{"formula": "dissociative electron capture by gaseous SeCl(SH) to give Se(SH) + Cl⁻", "xc": "CCSD(T)//ωB97X-D3(BJ)", "remark": "not checked against measurements", "thermochemical reaction threshold ΔE(0 K) [eV]": -1.17}
{"formula": "gas-phase dissociation c-C3H6 → C3H5 (SMILES [CH]1CC1) + H", "case": "parent molecule: cyclopropane", "xc": "ωB97M-V//ωB97X-D3(BJ)", "remark": "not checked against measurements", "ΔE_diss(0 K) [eV]": 4.61}
{"formula": "α-cristobalite SiO2(101) with 4.9 single silanols per nm²", "case": "C atom (in a molecule with no bond to the surface; bonded to 4 C; one of 2 alike) of intact adsorbed 2,2,6,6-tetramethyl-3,5-heptanedione (enol), coverage 0.61 per nm²", "xc": "PBEsol ΔSCF on r2SCAN+rVV10 geometries", "remark": "its lab check passed, but had no case like this", "C 1s XPS peak position on a binding-energy scale zeroed at the adsorbate-free surface's vacuum level and calibrated with one measured line [eV]": 291.13}
{"formula": "P-doped SiGe (F-43m, 8.7×10²⁰ cm⁻³, 3.7% of Ge sites substituted)", "case": "ordered-alloy model without spin-orbit coupling, periodic arrangement of neutral dopant atoms, undoped bulk r2SCAN cell dimensions", "xc": "TASK on r2SCAN geometries", "remark": "not checked against measurements", "doped-to-undoped band velocity ratio at the Fermi surface, corrected for supercell band folding": 0.97, "Bloch character of the unfolded band at the Fermi energy [%]": 93, "site-projected band weight on P (Fermi surface) [%]": 6.1, "band weight on replaced host atom (undoped, at FS) [%]": 2.0}